Calculations on cubic calcium titanate with DFT (PBE) yield a bulk modulus B of 176 GPa. When CaTiO3 (GdFeO3-type perovskite, Pnma) is measured, the bulk modulus is 171 GPa (isothermal, from high-pressure compression).

With DFT (PBEsol), we obtain for tetragonal NaSbO3 (sodium antimonate) in P4/mbm a bulk modulus B of 149 GPa.